## rhodium metal (#225), random distribution of interstitial carbon, concentration of 12.0 per 100 host sites
DFT (PBEsol) results
density: 12.0 g/cm³
volume change from the perfect crystal with as many sites (uncertain by 0.5 points or more): 7.2 %

## wurtzite AlN alloyed with B and Lu at 4.17% and 4.17% of the cation sites, respectively, stress-free, Al<sub>44</sub>B<sub>2</sub>Lu<sub>2</sub>N<sub>48</sub> SQS supercell, one configuration
r2SCAN+rVV10 results
density: 3.717 g/cm³
effective polar phonon frequency (perpendicular to c): 653 cm-1
effective polar phonon frequency (along c): 610 cm-1

## amorphous form of Ni<sub>60</sub>Nb<sub>40</sub>, equal spin-up and spin-down densities imposed
PBEsol on rescaled r2SCAN cells results
remark: not checked against measurements; a learned potential made the glass
density: 9.04 g/cm³

## scandium trialuminide (#221), random distribution of scandium vacancies, c = 12.0/100 per lattice site, or 48% relative to Sc sites only
DFT (PBEsol) results
density: 2.70 g/cm³
volume change from the perfect crystal with as many sites (uncertain by 0.5 points or more): -5.4 %

## Pca2₁ HfO<sub>2</sub> with Y on 3.12% and Ta on 3.12% of the cation sites, stress-free, Hf<sub>30</sub>YTaO<sub>64</sub> SQS supercell, one configuration
r2SCAN+rVV10 results
density: 10.390 g/cm³
effective polar phonon frequency: 309 cm-1

## zirconium-doped wurtzite AlN (6.25% of the cation sites) with 2.08% compensating cation vacancies, (0001) thin film under +2% biaxial strain, one quasirandom Al<sub>44</sub>Zr<sub>3</sub>N<sub>48</sub> supercell
r2SCAN+rVV10 results
density: 3.383 g/cm³
effective polar phonon frequency (perpendicular to c): 623 cm-1
effective polar phonon frequency (along c): 506 cm-1

## tetragonal (P42/nmc) ZrO2 with Zn on 3.12% of the cation sites and Mo on 3.12% of the cation sites, stress-free, one quasi-random Zr30ZnMoO64 cell
r2SCAN+rVV10 results
density: 6.060 g/cm³
effective polar phonon frequency: 218 cm-1

## wurtzite-type AlN with indium substituted on 25% of the cation sites, stress-free, Al<sub>36</sub>In<sub>12</sub>N<sub>48</sub> SQS supercell, one configuration
r2SCAN+rVV10 results
density: 4.549 g/cm³
effective polar phonon frequency (perpendicular to c): 608 cm-1
effective polar phonon frequency (along c): 563 cm-1

## TiN (Fm-3m), randomly placed Ti vacancies, 5.8 per 100 lattice sites, or 12% of the Ti sites
DFT (PBEsol) results
density: 5.09 g/cm³
volume change from the perfect crystal with as many sites (uncertain by 0.5 points or more): -1.5 %

## Pca2₁ HfO<sub>2</sub> with 9.38% Sr on cation sites, compensated by vacancies on 4.69% of O sites, stress-free, Hf<sub>29</sub>Sr<sub>3</sub>O<sub>61</sub> SQS supercell, one configuration
r2SCAN+rVV10 results
remark: the polar phase is strongly distorted
density: 9.766 g/cm³
effective polar phonon frequency: 258 cm-1

## Nd-doped tetragonal (P42/nmc) ZrO<sub>2</sub> with Nd on 6.25% of cation sites and compensating vacancies on 1.56% of O sites, Zr<sub>30</sub>Nd<sub>2</sub>O<sub>63</sub> SQS supercell, one configuration, matched to the polar phase's (111) plane at 0% biaxial strain, own lowest-energy orientation
r2SCAN+rVV10 results
remark: the tetragonal cell is distorted, and is tetragonal only on average
density: 6.122 g/cm³
effective polar phonon frequency: 216 cm-1

## vacancy-compensated Li-doped wurtzite Zn<sub>0.67</sub>Mg<sub>0.33</sub>O (Li on 4.17% of cation sites, vacancies on 2.08% of O sites), stress-free, Zn<sub>30</sub>Mg<sub>16</sub>Li<sub>2</sub>O<sub>47</sub> SQS supercell, one configuration
r2SCAN+rVV10 results
density: 4.590 g/cm³
effective polar phonon frequency (perpendicular to c): 443 cm-1
effective polar phonon frequency (along c): 396 cm-1

## solid Mo(C5H4tBu)2(Se2), 4 formula units per primitive cell of the P21/c molecular crystal
rev-vdW-DF2 results
density: 1.822 g/cm³
lattice constant along the unique axis: 13.981 Å

## Pca2₁ HfO<sub>2</sub> with 12.5% La on cation sites, compensated by vacancies on 3.12% of O sites, (001) thin film under 0% biaxial strain, one quasirandom Hf<sub>28</sub>La<sub>4</sub>O<sub>62</sub> supercell
r2SCAN+rVV10 results
density: 9.844 g/cm³
effective polar phonon frequency: 275 cm-1

## wurtzite AlN alloyed with Ga and Y at 16.7% and 16.7% of the cation sites, respectively, stress-free, Al<sub>32</sub>Ga<sub>8</sub>Y<sub>8</sub>N<sub>48</sub> SQS supercell, one configuration
r2SCAN+rVV10 results
density: 4.187 g/cm³
effective polar phonon frequency (perpendicular to c): 579 cm-1
effective polar phonon frequency (along c): 511 cm-1

## Pca2₁ HfO<sub>2</sub> with 12.5% Y on cation sites, compensated by vacancies on 3.12% of O sites, (111) thin film under +2% biaxial strain, one quasirandom Hf<sub>28</sub>Y<sub>4</sub>O<sub>62</sub> supercell
r2SCAN+rVV10 results
density: 9.545 g/cm³
effective polar phonon frequency: 259 cm-1